[DFT-LDA] Al₂AgCuCo₄ (Cmmm, No. 65), +4.5% biaxial strain in the (001) plane: mean density of states in a window of roughly ±0.2 eV centred on EF = 1.525 states/eV per atom, spin polarization ratio near the Fermi energy = -77.50 %, max. atomic spin moment ms = 1.167 μ_B
[r²SCAN] AlPd₂Sr (P6₃/mmc, No. 194): calculated band gap Eg = 0.00 eV
[GGA-PBEsol] MoCu4Al (Cmmm): longitudinal acoustic velocity (polycrystalline average) = 5.536 km s⁻¹, S-wave velocity of the polycrystalline material = 2.721 km s⁻¹, Debye temperature ΘD from the average sound velocity = 391.3 K
[GGA-PBEsol] LiClF₂ (P6₃/mmc, No. 194): me* = 0.92 m_0
[DFT-LDA] Al₃InP₃Sb (P3m1, No. 156): hole effective mass (harmonic mean over directions) = 0.275 m_0
[vdW-DF-cx] Al₄CdP₄Te (R3m, No. 160): calculated smallest valence-to-conduction band gap at the same k-point = 0.878 eV
[GGA-PBEsol] NiCuAl (Cmcm), -1.2% biaxial strain in the (010) plane: atomic volume = 11.5 A^3/atom
[PBE0-1/3] wurtzite beryllium monoxide: calculated smallest valence-to-conduction band gap at the same k-point = 11.22 eV; vs expt.: band gap 10.59 eV (ground-state structure, not zinc-blende)
[HSE] CoTa₈Si₃ (P422, No. 89): atomic volume = 15.9 A^3/atom
[r²SCAN] Mo₂NbC₂ (R3̄m, No. 166): frequency of the lowest Γ-point optical mode (negative values denote imaginary frequencies) = 103.7 cm^-1
[r²SCAN] PbRaTeO₆ (P312, No. 149) (remark: doubtful): hole effective mass (harmonic mean over directions) = 2.847 m_0
[r²SCAN] Sn₂Cd₂SSe₃ (Pmm2, No. 25): atomic volume = 24.6 A^3/atom
[vdW-DF2] GaAlSc₆Si₄ (C2/m, No. 12), -1.6% biaxial strain in the (001) plane: mean density of states in a window of roughly ±0.4 eV centred on EF = 0.596 states/eV per atom, elastic strain energy = 7.095 meV/atom, average in-plane stress (tensile positive) = -3.590 GPa
[HSE] CuBeF₄ (P2₁/c, No. 14): theoretical density = 4.268 g/cm³, lattice constant a = 5.052 Å, length of lattice vector b = 4.537 Å, length of lattice vector c = 5.432 Å, cell angle beta (conventional cell) = 111.8 °, average distance between Be and its 6 nearest neighbours = 1.814 Å
[PET-MAD-S 1.6 (machine-learned potential)] CuAu-ordered AlGaN2 (P-4m2): mixing enthalpy with respect to F4̄3m AlN and F4̄3m GaN = -2.714 meV/atom
[AM05] Na₄HF₃ (Pm3̄m, No. 221): atomic volume = 13.0 A^3/atom